DFT results

- CaMg2Al2N4 [Cm], neutral Al vacancy (site 2 of 2), 27-atom cell: r2SCAN meta-GGA avg. 1NN radial relaxation around the defect (+ outward, − inward) 0.244 Å, maximum change in position of a host atom 0.305 Å